First-principles data

A (10-10)-oriented slab of Ca<sub>2</sub>Ag (~7 Å thick, outermost Ca replaced by Mg) was studied in DFT-HSE06, where its workfunction equals 3.11 eV.
A (100)-oriented surface of Rh<sub>3</sub>Pt in I4/mmm, tetragonal (9.5 Å slab) was studied in vdW-DF-C09, where its workfunction equals 5.26 eV.